Calculated properties

| Crystal | Case | Theory | Remark | Result |
|---|---|---|---|---|
| O vacancy near the interface between amorphous HfO2 and monolayer MoS2, HfO2 on top | 5.0 Å deep in the a-HfO2 layer measured from interface 2, bonded to 3 Hf | HISS | one site in one model; one charge is only metastable; the same calculation in HSE06 missed its lab check | (+1/0) charge transition level above the VBM of monolayer MoS2 2.97 eV |
| O dangling bond with a single Si back neighbor near the interface of an amorphous SiO2 film on monolayer MoS2 | 0.7 Å from interface 2 on the amorphous SiO2 side | r2SCAN+rVV10 | one site in one model; includes a wider rearrangement of the stack; the defect moves or rebonds away from this site; the same calculation in HSE06 missed its lab check | (+1/-1) charge transition level above the VBM of monolayer MoS2 0.56 eV |